Simulation summary

Mg2S3Se3SnZn3 (P31m), (10-10)-oriented surface, thickness t = 18.1 Å / DFT-PBE / mean nearest-neighbour (NN) spacing: 2.447 Å / slab thickness d between the centres of the outermost atoms: 17.43 Å / minimum nearest-neighbour distance: 2.297 Å
monoclinic GaInO3, (001)-oriented surface, thickness t = 11.8 Å / DFT-PBEsol / surface energy: 1.43 J/m^2